r2SCAN gives Ti$_2$NiF$_9$ (titanium nickel fluoride) (P-3m1) (remark: doubtful) a lowest zone-center optical phonon frequency (negative if imaginary) of -557.0 cm^-1. PET-OMat-S (machine-learned potential) predicts that VSi$_7$C$_8$ (P3m1) has a lowest zone-center optical phonon frequency (negative if imaginary) of 85.06 cm^-1. optPBE-vdW gives intermetallic AgZrPd$_2$ (P6$_3$/mmc) a lowest zone-center optical phonon frequency (negative if imaginary) of 38.58 cm^-1. PET-MAD-S 1.6 (machine-learned potential) predicts that Sr$_2$SiTeSe$_3$ (P2$_1$/m) has a lowest zone-center optical phonon frequency (negative if imaginary) of -35.74 cm^-1.